Simulation summary

At the LAK level, monoclinic zirconium tin sulfide ZrSnS<sub>4</sub> (P2/m) (remark: doubtful: it includes the strain energy of another functional's geometry) shows a ΔH<sub>f</sub> of -1.11 eV/atom.
At the PET-MAD-S 1.6 (machine-learned potential) level, the (001) surface of TiSi2O6 (C2/c) (5.0 Å film) shows a surface formation energy of 2.08 J m-2.
At the MEAM (force field) level, monoclinic Co-Ni-Al compound CoNiAl<sub>2</sub> (001) (P2<sub>1</sub>) (4.6 Å thick film) shows a surface formation energy of 1.44 J m-2.
According to PET-OMat-S (machine-learned potential), trigonal indium aluminum nitride InAlN<sub>2</sub> (P3m1) has a volume of 13.3 A^3/atom.